Formula  System  Theory  Mayer bond order of the extra carbon–silicon bond connecting the two reactant fragments  Hirshfeld group charge Q of the atoms originating from the first reactant [e]
reactant complex of the gas-phase reaction Ru(tmm)(CO)2 + HOSiH2OSiH2OH → RuH(OSiH2OSiH2OH)(tmm)(CO)2  singlet; second reactant: a molecular model of a pair of neighbouring silanols; surface modeled: silica; tmm: trimethylenemethane  ωB97X-D3(BJ)  0.15  0.14
reactant complex of the gas-phase reaction Ru(tmm)(CO)2 + SiH(OSiH3)3 → RuH(Si(OSiH3)3)(tmm)(CO)2  singlet; second reactant: a molecular model of a hydride; surface modeled: silica; tmm: trimethylenemethane  ωB97X-D3(BJ)  0.13  0.16